Simulation summary

Within r²SCAN, orthorhombic IrRhRuTa (space group Pmmm) is found to have a DOS within ~0.2 eV of E_F of 0.682 states/eV per atom, an average v_F of 5.042 10⁵ m/s, a direction-averaged Drude plasma frequency of 6.040 eV and a ρ_0λ averaged over transport directions of 7.923 10⁻¹⁶ Ω m². monoclinic Cu2MgSeSiTe3 (space group Cm) was studied in HSE06, where its lowest q = 0 optical phonon frequency ν_opt (minus sign if imaginary) equals 52.45 cm-1. Within PBEsol, cubic BeS4Zn3 (space group P-43m) is found to have a K_0 of 83 GPa. tetragonal CaInMg (space group P4/nmm) (under 3 GPa pressure) was studied in PBEsol, where its DOS within ~0.2 eV of E_F equals 0.411 states/eV per atom.